Simulation summary

Compound, Symmetry, Theory, Mixing enthalpy with respect to Fmmm Cs₂SiF₂Br₂Cl₂ and Fmmm K₂SiF₂Br₂Cl₂ [meV/atom]
KCsSiF₂Br₂Cl₂, "F222, orthorhombic", HSE06, 10.41